Simulation summary

Compound, Space group, Theory, Result
LiBaGa2AlN4, No. 87, "an estimate of Ce³⁺'s light (r2SCAN+U ΔSCF and a learned potential's force constants, scaled to measurement)", predicted energy of the 5d–4f luminescence of Ce³⁺ 1.85 eV
GeSi4H2 (01-13) surface, No. 164, r2SCAN+D4, surface energy γ 1.1 J m-2
tantalum nickel sulfide Ta2NiS6, No. 36, r2SCAN+rVV10, rigidity modulus 24 GPa; tensile modulus 61 GPa
V3O7, P4/nmm, r²SCAN, volume 12 Å³ per atom